Simulation summary

crystal & case & method & result \\
\hline
wurtzite GaN with Ca on 8.33% of the cation sites and Zr on 8.33% of the cation sites & (0001) film at +2% biaxial strain, one quasi-random Ga40Ca4Zr4N48 cell & r²SCAN+rVV10 & CN_eff(N) 3.8; average first-shell bond length of N 1.987 Å \\
Ca and Ti co-doped wurtzite AlN (12.5% and 12.5% of cation sites, respectively) & zero stress, one Al36Ca6Ti6N48 special quasirandom structure (SQS) & r²SCAN+rVV10 & CN_eff(N) 3.6; average first-shell bond length of N 1.911 Å \\
GaN:Zn,Nb (8.33 and 4.17 cat%, respectively), layered hexagonal structure with the layers fixed flat & zero stress, one Ga42Zn4Nb2N48 special quasirandom structure (SQS) & r²SCAN+rVV10 & CN_eff(N) 3.5; average first-shell bond length of N 1.944 Å \\
cubic rocksalt (B1) GaN with magnesium and hafnium substituting 25% and 25% of the cations, respectively & zero stress, one Ga24Mg12Hf12N48 special quasirandom structure (SQS) & r²SCAN+rVV10 & CN_eff(N) 5.8; average first-shell bond length of N 2.165 Å \\
cubic rocksalt (B1) AlN with magnesium and silicon substituting 16.7% and 16.7% of the cations, respectively & zero stress, one Al32Mg8Si8N48 special quasirandom structure (SQS) & r²SCAN+rVV10 & CN_eff(N) 5.8; average first-shell bond length of N 2.012 Å \\
NaCl-type Al0.67Sc0.33N with Hf on 18.8% of cation sites, compensated by 6.25% cation-site vacancies & zero stress, one Al20Sc16Hf9N48 special quasirandom structure (SQS) & r²SCAN+rVV10 & CN_eff(N) 5.3; average first-shell bond length of N 2.133 Å \\
layered hexagonal (held flat) AlN with Mg on 4.17% of the cation sites and Sn on 4.17% of the cation sites & stress-free, one quasi-random Al44Mg2Sn2N48 cell & r²SCAN+rVV10 & CN_eff(N) 4.6; average first-shell bond length of N 1.957 Å \\
layered hexagonal phase of Al0.67Sc0.33N with a gallium cation fraction of 16.7%, constrained to stay flat & pinned to the wurtzite polymorph's (0001) surface mesh, biaxial in-plane strain of +1%, cation disorder from a single Al24Sc16Ga8N48 SQS & r²SCAN+rVV10 & CN_eff(N) 3.7; average first-shell bond length of N 1.936 Å \\
rocksalt (RS) Al0.75Sc0.25N supercell with substitutional doping of 2.08 Zn per 100 cations and 2.08 O per 100 anions & zero stress, one Al35Sc12ZnN47O special quasirandom structure (SQS) & r²SCAN+rVV10 & CN_eff(N) 5.8; average first-shell bond length of N 2.075 Å; CN_eff(O) 5.6; average first-shell bond length of O 2.144 Å \\
layered hexagonal (held flat) Ga0.75Sc0.25N with Gd on 2.08% of the cation sites & stress-free, one quasi-random Ga35Sc12GdN48 cell & r²SCAN+rVV10 & CN_eff(N) 4.0; average first-shell bond length of N 2.023 Å \\
Zn and Ti co-doped wurtzite AlN (16.7% and 16.7% of cation sites, respectively) & (0001) film, εxx = εyy = +1%, single SQS cell (Al32Zn8Ti8N48) & r²SCAN+rVV10 & CN_eff(N) 3.9; average first-shell bond length of N 1.919 Å \\
wurtzite-structure Al0.67Sc0.33N with 16.7% of its cation sites occupied by La & zero stress, one Al24Sc16La8N48 special quasirandom structure (SQS) & r²SCAN+rVV10 & CN_eff(N) 3.4; average first-shell bond length of N 1.990 Å \\
layered hexagonal (held flat) Al0.75Sc0.25N with Ga on 8.33% of the cation sites & clamped to the wurtzite phase's (0001) plane at -2% biaxial strain, one quasi-random Al32Sc12Ga4N48 cell & r²SCAN+rVV10 & CN_eff(N) 3.1; average first-shell bond length of N 1.828 Å \\
wurtzite AlN with Zn on 8.33% of the cation sites and Ge on 8.33% of the cation sites & stress-free, one quasi-random Al40Zn4Ge4N48 cell & r²SCAN+rVV10 & CN_eff(N) 3.9; average first-shell bond length of N 1.893 Å \\
layered hexagonal (held flat) GaN with Zn on 12.5% of the cation sites and Hf on 12.5% of the cation sites & stress-free, one quasi-random Ga36Zn6Hf6N48 cell & r²SCAN+rVV10 & CN_eff(N) 3.7; average first-shell bond length of N 1.976 Å \\
zinc blende AlN with B on 16.7% of the cation sites and Y on 16.7% of the cation sites & stress-free, one quasi-random Al32B8Y8N48 cell & r²SCAN+rVV10 & CN_eff(N) 2.7; average first-shell bond length of N 1.758 Å \\
cubic rocksalt (B1) GaN with calcium and silicon substituting 4.17% and 4.17% of the cations, respectively & zero stress, one Ga44Ca2Si2N48 special quasirandom structure (SQS) & r²SCAN+rVV10 & CN_eff(N) 5.7; average first-shell bond length of N 2.100 Å \\
wurtzite GaN with Zn on 12.5% of the cation sites and Mo on 4.17% of the cation sites & stress-free, one quasi-random Ga40Zn6Mo2N48 cell & r²SCAN+rVV10 & CN_eff(N) 3.9; average first-shell bond length of N 1.947 Å \\
wurtzite-structure Al0.75Sc0.25N with 4.17% of its cation sites occupied by Gd & zero stress, one Al34Sc12Gd2N48 special quasirandom structure (SQS) & r²SCAN+rVV10 & CN_eff(N) 3.7; average first-shell bond length of N 1.938 Å \\
cubic rocksalt (B1) AlN with calcium and germanium substituting 8.33% and 8.33% of the cations, respectively & zero stress, one Al40Ca4Ge4N48 special quasirandom structure (SQS) & r²SCAN+rVV10 & CN_eff(N) 5.7; average first-shell bond length of N 2.046 Å \\
cubic rocksalt (B1) GaN with magnesium and silicon substituting 25% and 25% of the cations, respectively & zero stress, one Ga24Mg12Si12N48 special quasirandom structure (SQS) & r²SCAN+rVV10 & CN_eff(N) 5.2; average first-shell bond length of N 2.035 Å \\
layered hexagonal phase of Al0.67Sc0.33N with an yttrium cation fraction of 8.33%, constrained to stay flat & pinned to the wurtzite polymorph's (0001) surface mesh, biaxial in-plane strain of +1%, cation disorder from a single Al28Sc16Y4N48 SQS & r²SCAN+rVV10 & CN_eff(N) 3.8; average first-shell bond length of N 1.965 Å \\
wurtzite-structure Al0.75Sc0.25N with 2.08% of its cation sites occupied by La & zero stress, one Al35Sc12LaN48 special quasirandom structure (SQS) & r²SCAN+rVV10 & CN_eff(N) 3.8; average first-shell bond length of N 1.935 Å \\
cubic rocksalt (B1) AlN with zinc and zirconium substituting 8.33% and 8.33% of the cations, respectively & zero stress, one Al40Zn4Zr4N48 special quasirandom structure (SQS) & r²SCAN+rVV10 & CN_eff(N) 5.8; average first-shell bond length of N 2.053 Å \\
wurtzite AlN with Zn on 25% of the cation sites and Ge on 25% of the cation sites & stress-free, one quasi-random Al24Zn12Ge12N48 cell & r²SCAN+rVV10 & CN_eff(N) 3.8; average first-shell bond length of N 1.903 Å \\
Ca/V co-doped zinc-blende AlN (4.17% Ca and 2.08% V, as fractions of cation sites) & zero stress, one Al45Ca2VN48 special quasirandom structure (SQS) & r²SCAN+rVV10 & CN_eff(N) 3.9; average first-shell bond length of N 1.895 Å \\
wurtzite-structure Al0.67Sc0.33N with 16.7% of its cation sites occupied by La & (0001) film, εxx = εyy = -3%, single SQS cell (Al24Sc16La8N48) & r²SCAN+rVV10 & CN_eff(N) 3.4; average first-shell bond length of N 1.976 Å \\
Be and Ge co-doped wurtzite AlN (8.33% and 8.33% of cation sites, respectively) & zero stress, one Al40Be4Ge4N48 special quasirandom structure (SQS) & r²SCAN+rVV10 & CN_eff(N) 4.0; average first-shell bond length of N 1.878 Å \\
Mg/Ti co-doped zinc-blende AlN (4.17% Mg and 4.17% Ti, as fractions of cation sites) & zero stress, one Al44Mg2Ti2N48 special quasirandom structure (SQS) & r²SCAN+rVV10 & CN_eff(N) 4.0; average first-shell bond length of N 1.897 Å \\
B and La co-doped wurtzite AlN (8.33% and 8.33% of cation sites, respectively) & zero stress, one Al40B4La4N48 special quasirandom structure (SQS) & r²SCAN+rVV10 & CN_eff(N) 3.2; average first-shell bond length of N 1.826 Å \\
layered hexagonal phase of Al0.67Sc0.33N with a boron cation fraction of 8.33%, constrained to stay flat & pinned to the wurtzite polymorph's (0001) surface mesh, biaxial in-plane strain of +3%, cation disorder from a single Al28Sc16B4N48 SQS & r²SCAN+rVV10 & CN_eff(N) 3.5; average first-shell bond length of N 1.874 Å \\
cubic rocksalt (B1) GaN with zinc and hafnium substituting 16.7% and 16.7% of the cations, respectively & zero stress, one Ga32Zn8Hf8N48 special quasirandom structure (SQS) & r²SCAN+rVV10 & CN_eff(N) 5.8; average first-shell bond length of N 2.141 Å \\